[r2SCAN] palladium silver gold oxide (Pd3AgAu2O6) (P2/m, #10): mean interatomic distance between silver and its 4 nearest neighbouring atoms = 2.284 Å, mean interatomic distance between gold and its 4 nearest neighbouring atoms = 2.101 Å
[r2SCAN] CuAgHgSnSe2Te2 (C2, #5): mean interatomic distance between silver and its 4 nearest neighbouring atoms = 2.716 Å, mean interatomic distance between copper and its 4 nearest neighbouring atoms = 2.489 Å